When the Y_Ca (q = 0) defect in cubic AgCaInY [F-43m] (32-site supercell) is calculated with r2SCAN+D3(BJ)-ATM, the density of states within about 0.4 eV of the Fermi level is 0.486 states/eV per atom.
When an isolated sheet of MgO6Si2Sn is calculated with DFT (r2SCAN), the lattice constant a is 4.760 Å and the height between the outermost atoms is 3.591 Å.
We ran DFT-PBEsol on the (11-20) facet of hexagonal AgCuSr [P-6m2] (film 11.2 angstroms in thickness) and found that its density of states within about 0.2 eV of the Fermi level is 0.406 states/eV per atom.
When the Se_S defect (site 4 of 7) in trigonal Hf3S7TeZr [P3m1] (site fraction 1/28) is calculated with optB88-vdW, the density of states within about 0.4 eV of the Fermi level is 0.170 states/eV per atom.
We ran hybrid DFT (HSE06) on the (100) facet of orthorhombic GePtS [Pca21] (film 8.8 angstroms in thickness) (remark: doubtful: it includes the strain energy of another functional's geometry) and found that its surface energy is 1.22 J/m².
We ran HSE12 on orthorhombic I5KRb4 [Immm] and found that its calculated widest gap near the Fermi level is 5.121 eV and its calculated gap between filled and empty levels is 5.121 eV.
When the (110) facet of orthorhombic BaHfSe3 [Cmcm] (film 10.0 angstroms in thickness) is calculated with HISS+SOC, the calculated smallest direct gap is 2.544 eV.
We ran DFT (r2SCAN) on a film, in (100) orientation, of ClEuO3Ti (thickness ≈ 9 Å) and found that its electron affinity is 5.76 eV.
When the (010) facet of orthorhombic AgAu2Ca2In3Y [Amm2] (film 20.3 angstroms in thickness) is calculated with MACE-MPA-0 (machine-learned potential), the surface energy is 0.77 J/m².
When MnPd8 [I4/mmm] is calculated with DFT-PBEsol, the density of states within about 0.2 eV of the Fermi level is 1.390 states/eV per atom, the spin polarisation near the Fermi level is 13.75 %, the shear modulus (Hill average) is 63.79 GPa, the Young's modulus (Hill average) is 172.3 GPa, the elastic constant C11 is 300.3 GPa and the elastic constant C12 is 107.8 GPa.
We ran r2SCAN-L on an isolated sheet of monoclinic S4ScTa [P2/m] (layer count 3) and found that its electron affinity is 5.88 eV.
When the Ag_Au defect in tetragonal Au2MnPd9 [P4/mmm] (site fraction 1/4) is calculated with DFT (r2SCAN) (remark: doubtful), the net spin moment of the cell is 11.63 μB.